Q: What does r2SCAN give for BaNi3Si2 in P63/mmc?
A: The heat of formation is -0.49 eV/atom.